{"compound": "Föppl-structure Li2O2", "method": "PBEsol, with HSE06's band energies", "electron momentum relaxation time [fs]": 13, "best-axis electron mobility from a full-matrix-element calculation [cm²/Vs]": 54, "HSE06 electron DOS effective mass [m_e]": 1.34, "electron mobility weighted by the density-of-states effective mass to the power 3/2 [cm²/Vs]": 40, "electron mobility μn parallel to c (tetragonal, trigonal or hexagonal symmetry) [cm²/Vs]": 54, "proportion of the resistance to electron transport arising from acoustic phonon modes [%]": 5}
{"compound": "RbAuTe2", "space_group": "P4/mbm", "method": "PBEsol, with HSE06's band energies", "electron momentum relaxation time [fs]": 5, "best-axis electron mobility from a full-matrix-element calculation [cm²/Vs]": 38, "HSE06 electron DOS effective mass [m_e]": 4.55, "abs(S) at ne = 10¹⁸ cm⁻³ (same model) [μV/K]": 640, "electron mobility weighted by the density-of-states effective mass to the power 3/2 [cm²/Vs]": 140, "electron mobility along the c axis [cm²/Vs]": 38}
{"compound": "CsRbSe", "space_group": "P4/nmm", "method": "PBEsol, with HSE06's band energies", "electron momentum relaxation time [fs]": 8, "best-axis electron mobility from a full-matrix-element calculation [cm²/Vs]": 57, "HSE06 electron DOS effective mass [m_e]": 0.29, "abs(S) at ne = 10¹⁸ cm⁻³ (same model) [μV/K]": 350, "electron mobility weighted by the density-of-states effective mass to the power 3/2 [cm²/Vs]": 8, "electron mobility μn parallel to c (tetragonal, trigonal or hexagonal symmetry) [cm²/Vs]": 57}